Calculated properties

| crystal | case | functional | remark | ETS relative to neutral site + NH₃(g) [eV] |
|---|---|---|---|---|
| a regular Si-O bond near the interface of amorphous HfO2 on amorphous SiO2 | 1.3 Å into the amorphous SiO2 from interface 1, total charge 0, reaction: among the atoms of Si-O + NH3, a step that breaks Hf-O, Hf-O, Si-O, Si-N and N-H and forms Si-N and O-H | r2SCAN+rVV10 | one path at one site in one model; a more direct path may be much lower; may include a change elsewhere in the stack; not checked against measurements | 1.40 |